Computed values

A Ga atom (in CH3Ga; bonded to C, and to 3 O of the surface) of the adsorbed product of the step O-H* + O-GaMe2* → (O)2GaMe* + CH4 (earlier: GaMe3 binds at O-H and loses Me as CH4) on OH-terminated amorphous InGaZnO4 (6.9 OH nm⁻²) (surface coverage 0.86 nm⁻²) was studied in r²SCAN ΔSCF on r²SCAN+rVV10 geometries (remark: its lab check passed, but had no case like this; one small patch, and a learned potential made the glass; the surface is metastable, as it has a lower form; the product may have lower forms), where its binding energy offset of the gallium 2p3/2 photoemission peak from the substrate's own peak equals 0.36 eV, its Ga 2p3/2 core-level shift excluding final-state screening, relative to the same line of the substrate equals 0.09 eV and its final-state contribution to the Ga 2p3/2 core-level shift relative to the substrate peak equals 0.27 eV.
A surface Ga atom (bonded to O and 3 N; 1.8 Å below the surface's top heavy atom; one of 12 alike) of GaN(0001) slab with a mixed top termination of 75% Ga–OH and 25% Ga–H2O was studied in PBEsol ΔSCF on r²SCAN+rVV10 geometries (remark: its lab check passed, but had no case like this; the slab has an unscreened polarization field; the surface is metastable, as it has a lower form; the slab's own field lowers the top's lines by roughly 0.2 eV against the substrate's), where its binding energy offset of the gallium 2p3/2 photoemission peak from the substrate's own peak equals -0.05 eV.
Within r²SCAN ΔSCF on r²SCAN+rVV10 geometries, a surface Ga atom (bonded to 3 As, and to O of the adsorbate; 0.4 Å below the adsorbate-free surface's top heavy atom) beside intact adsorbed acetylacetone (enol) on pristine GaAs(110) (surface coverage 0.74 nm⁻²) (remark: its lab check passed, but had no case like this) is found to have a binding energy offset of the gallium 2p3/2 photoemission peak from the substrate's own peak of 0.20 eV, a Ga 2p3/2 core-level shift excluding final-state screening, relative to the same line of the substrate of -0.18 eV and a final-state contribution to the Ga 2p3/2 core-level shift relative to the substrate peak of 0.38 eV.
A surface Ga atom (bonded to 5 O, and to N of the adsorbate; 1.7 Å below the adsorbate-free surface's top heavy atom) beside the adsorbed product of the step O-H* + Hf(NMe2)4 → O-Hf(NMe2)3* + HNMe2 on hydroxylated β-Ga2O3(010) at a terminal OH coverage of 5.8 nm⁻² and a bridging OH coverage of 5.8 nm⁻² (surface coverage 0.73 nm⁻²) was studied in HSE06 ΔSCF on r²SCAN+rVV10 geometries (remark: its lab check passed, but had no case like this; the product may have lower forms), where its binding energy offset of the gallium 2p3/2 photoemission peak from the substrate's own peak equals -0.41 eV.
A Ga atom (bonded to 3 C, and to O of the surface) of intact adsorbed GaMe3 on α-cristobalite SiO2(101) slab with single (Q3) silanols at a coverage of 4.9 nm⁻² (surface coverage 0.61 nm⁻²) was studied in HSE06 ΔSCF on r²SCAN+rVV10 geometries (remark: not checked against measurements), where its Ga 2p3/2 XPS chemical shift vs. Ga bonded to 3 C in gas-phase TMGa equals -1.21 eV.